First-principles data

When iridium-site bismuth in Cs2IrCl4Br2 (I4/mmm, no. 139) (1-in-4 replacement) is calculated with LDA, the density of states within about 0.4 eV of the Fermi level is 0.690 states/eV per atom, the spin polarisation near the Fermi level is -15.43 %, the net spin moment of the cell is 2.846 μB and the largest spin moment on one atom is 0.522 μB.
We ran MS-PBEl on Hf2ZrS4Te2 (P-3m1, no. 164) and found that its density of states within about 0.4 eV of the Fermi level is 0.229 states/eV per atom.
When a neutral tin vacancy in intermetallic V3Sn (P4/mmm, no. 123) (32-site supercell) is calculated with r²SCAN, the density of states within about 0.4 eV of the Fermi level is 0.932 states/eV per atom.
When Cd substituting for Al (8-fold site) in CoNi2Cu3Al6 (Cmmm) (8.33% Cd) is calculated with AM05, the density of states within about 0.4 eV of the Fermi level is 0.341 states/eV per atom.
We ran MS0 on Cr3Se4 (P-1) and found that its density of states within about 0.4 eV of the Fermi level is 0.339 states/eV per atom and its largest spin moment on one atom is 3.236 μB. Measurements on Cr3Se4 (C2/m) find an ordered moment of 3 μB (for Cr, 4.2 K, Cr II site).
When a neutral rhodium vacancy (site 1 of 2) in magnesium rhodium bismuth oxide MgRh2BiO6 (R3, no. 146) (40-site supercell) is calculated with GAM (remark: doubtful: the average over energy may be far from the value at the Fermi level itself, and can even change the other way), the density of states within about 0.4 eV of the Fermi level is 0.303 states/eV per atom.
We ran PBEsol on a neutral platinum antisite on the zinc site (site 2 of 2) in intermetallic NbPt12Zn3 (P4/mmm, no. 123) (32-site supercell) and found that its density of states within about 0.4 eV of the Fermi level is 0.757 states/eV per atom.
We ran r²SCAN on a neutral Ni vacancy (next to 8 Al) in IrPt2Ni3Al6 (P4mm) (48-atom cell) and found that its density of states within about 0.4 eV of the Fermi level is 0.353 states/eV per atom.
When the niobium vanadium boride Nb3VB4 (Cm, no. 8) is calculated with r²SCAN, the density of states within about 0.4 eV of the Fermi level is 0.267 states/eV per atom and the energy of mixing from NbB and VB in the Cmcm structure is 45.09 meV/atom.
When zirconium-site yttrium in intermetallic ZrTiIr (C2/m, no. 12) (1-in-12 replacement) is calculated with r²SCAN, the density of states within about 0.4 eV of the Fermi level is 0.723 states/eV per atom.
We ran vdW-DF on Al substituting for Ge in Cu2GeSe3 (P31m) (1 in 6) and found that its density of states within about 0.4 eV of the Fermi level is 0.404 states/eV per atom.
When palladium-site gold in intermetallic VPd12 (Im-3, no. 204) (1-in-24 replacement) is calculated with LDA, the density of states within about 0.4 eV of the Fermi level is 1.249 states/eV per atom.
When the yttrium iron aluminum silicide Y3FeAl3Si2 (P-62m, no. 189) is calculated with PBEsol, the density of states within about 0.4 eV of the Fermi level is 0.522 states/eV per atom.
We ran LDA on Bi3Sb2Se2 (P-1, no. 2) and found that its density of states within about 0.4 eV of the Fermi level is 0.324 states/eV per atom.
We ran AM05 on lutetium-site scandium in lutetium iridium boride LuIr3B2 (P6/mmm, no. 191) (1-in-6 replacement) and found that its density of states within about 0.4 eV of the Fermi level is 0.347 states/eV per atom.
We ran optB88-vdW on the barium titanium molybdenum oxide Ba2TiMoO6 (I4/mmm, no. 139) and found that its density of states within about 0.4 eV of the Fermi level is 0.347 states/eV per atom.